DFT results

Crystal	Space group	System	Functional	Remark	⁵⁵Mn Fermi contact parameter [MHz]	⁵⁵Mn dipolar HFC constant (A∥ − A_iso)/2 [MHz]
β-Ga2O3	C2/m	Mn on Ga's site, charge 0, spin 2, on the Ga site with 6 O at a mean 2.00 Å, about C1 symmetry, nucleus: Mn with 6 O at 1.92 to 2.21 Å, part of the defect and with the most spin	PBEsol on HSE06 geometries	transition-metal guests' couplings missed their lab check; the orbital term is left out, and may be large	-112	30.3
InGaZnO4	P2/m	Mn on Ga's site, Ga and Zn ordered in rows, charge +2, spin 1, about Cs symmetry, nucleus: Mn with 5 O at 1.67 to 2.09 Å, part of the defect and with the most spin	PBEsol on HSE06 geometries	transition-metal guests' couplings missed their lab check; the orbital term is left out, and may be large	-103	49.4
monoclinic hafnia	-	Mn_Hf center, charge -1, spin 2, about C1 symmetry, nucleus: Mn with 6 O at 1.88 to 2.26 Å, part of the defect and with the most spin	DD-PBE0 on HSE06 geometries	transition-metal guests' couplings missed their lab check; the orbital term is left out, and may be large	-132	30.5
wurtzite zinc(II) oxide	-	Mn_Zn center, charge +2, spin 3/2, about Cs symmetry, nucleus: Mn with 4 O at 1.77 to 1.82 Å, part of the defect and with the most spin	PBEsol on HSE06 geometries	transition-metal guests' couplings missed their lab check; the orbital term is left out, and may be large	-103	-27.5